First-principles data

Formula; Symmetry; Method; PBE orbital magnetic moment of the most magnetic atom [Bohr magnetons]
MnTcO3; R-3; PBE with spin-orbit coupling in second variation; 0.005